Computed values

- Hf₂MoSi₂ (hafnium molybdenum silicide) [P4/mbm]: derived from the RPA on the volume (on r2SCAN's orbitals) theoretical density from the RPA equilibrium volume 10.22 g/cm^3
- CuGa₂AsTe₂ [I4̄m2]: derived from the RPA on the volume (on r2SCAN's orbitals) theoretical density from the RPA equilibrium volume 5.76 g/cm^3
- Hf₂CoCuSn₂ intermetallic [P3m1]: derived from the RPA on the volume (on r2SCAN's orbitals) theoretical density from the RPA equilibrium volume 11.04 g/cm^3
- ordered Hf₂.₅Zr₀.₅C₂ [C2/m]: derived from the RPA on the volume (on r2SCAN's orbitals) theoretical density from the RPA equilibrium volume 11.57 g/cm^3